At the r2SCAN molecular dynamics level, the recoil ejection of TiCl from the surface of chlorinated rutile TiO2(110), with 2.6 terminal Cl and 2.6 bridging Cl per nm² (kick along the outward normal to the group TiCl as a whole, which has 5 Ti-O bonds to the surface and whose Ti lies 2.21 Å below the highest atom, 1.15 nm² cell at 0 K, one trajectory after a recoil of 23.34 eV) shows a force pulling the TiCl back (at 7.38 fs) of 4.56 eV/Å, a force pulling the TiCl back (at 14.93 fs) of 7.96 eV/Å, a force pulling the TiCl back (at 22.81 fs) of 9.10 eV/Å, a force pulling the TiCl back (at 31.3 fs) of 6.44 eV/Å, a force pulling the TiCl back (at 42.47 fs) of 5.97 eV/Å and a force pulling the TiCl back (at 56.11 fs) of 3.88 eV/Å.